formula & symmetry & case & functional & remark & result \\
\hline
ottemannite Sn₂S₃ & - & carriers: electrons & DFT-HSE06 & - & minimum same-k energy spacing from the lowest conduction band to the next near the conduction band minimum in HSE06 0.00 eV; minimum vertical separation between the two lowest conduction bands near the CBM (HSE06, up to 5 eV) 0.00 eV; limited electron density-of-states effective mass (HSE06) 1.60 mₑ \\
BeAg₂SiO₄ & No. 82 & - & DFT-HSE06 & or more & minimum same-k energy spacing from the lowest conduction band to the next near the conduction band minimum in HSE06 3 eV \\
In₂Zn₄As₃I₅ & No. 25 & carriers: both & DFT-HSE06 & - & minimum same-k energy spacing from the lowest conduction band to the next near the conduction band minimum in HSE06 0.78 eV; minimum vertical separation between the two lowest conduction bands near the CBM (HSE06, up to 5 eV) 0.78 eV; HSE06 hole effective mass along the lightest direction 0.10 mₑ; HSE06 density-of-states hole mass mdh 0.68 mₑ; assured hole density-of-states effective mass (HSE06) 0.68 mₑ; HSE06 hole complexity factor 4.4 \\
CdMgGeO₄ & No. 91 & carriers: electrons & DFT-HSE06 & - & minimum same-k energy spacing from the lowest conduction band to the next near the conduction band minimum in HSE06 2.51 eV; minimum vertical separation between the two lowest conduction bands near the CBM (HSE06, up to 5 eV) 2.51 eV \\